Computed values

According to r2SCAN meta-GGA, Cd replacing Zn in CaZn2GaAl (I-4m2) (1 out of 10) has a substitutional energy of 0.4 eV. According to vdW-DF-cx, a neutral C vacancy (next to 2 Si and 2 Ti) in TiSiC2 (P-4m2) (32-atom host supercell) (remark: doubtful) has a net magnetic moment of the simulation cell (spin only) of 0.222 Bohr magnetons and a largest atomic spin magnetic moment of 0.050 Bohr magnetons. At the r2SCAN meta-GGA level, a (110) slab of BaScAgS2Se (Cmcm) (3.8 Å slab) shows an ionisation energy of 4.6 eV. According to HSE06 hybrid DFT, a (110)-oriented film of LaYRhCu (around 10 angstroms thick, outermost lanthanum swapped out for scandium) (remark: doubtful) has a density of states within about 0.2 eV of the Fermi energy of 0.730 states/eV per atom. According to TM, a (100) slab of Cs2SnCl2At2 (I4/mmm) (8.3 Å slab) (remark: doubtful: it includes the strain energy of another functional's geometry) has a surface energy per unit area of 0.2 J m-2. According to r2SCAN+rVV10, Mo substituting for Ge in post-perovskite MgGeO3 (Cmcm) (1 in 6) (remark: doubtful: differences from other cells or methods may come from unequal k-meshes, smearings or other settings) has a largest atomic spin magnetic moment of 1.201 Bohr magnetons. According to r2SCAN meta-GGA, Pt5Ag6 (C2/m) has a minimum nearest-neighbour distance of 2.718 angstrom. According to r2SCAN meta-GGA, a (110) slab of TaRuCoGa (F-43m) (8.5 Å slab) (remark: doubtful) has an E_vac − EF of 4.6 eV. According to r2SCAN+rVV10, hexagonal SrNiO3 (P6_3/mmc) has a heat of formation of -2.0 eV atom⁻¹. At the r2SCAN meta-GGA level, a (010) slab of SrCaAuZn (Amm2) (8.6 Å slab) shows an average nearest-neighbor distance of 2.872 angstrom, a vertical distance between the film's topmost and bottommost nuclei of 6.678 angstrom and a minimum nearest-neighbour distance of 2.601 angstrom. At the OFR2 level, the (010) surface of OsBiSe (P21/c) (16.0 Å film) (remark: doubtful: it includes the strain energy of another functional's geometry) shows a surface energy per unit area of 1.1 J m-2. According to HSE06 hybrid DFT, a (100) slab of Sn2HgS3 (I4/mmm) (5.9 Å slab) has a density of states within about 0.2 eV of the Fermi energy of 0.266 states/eV per atom.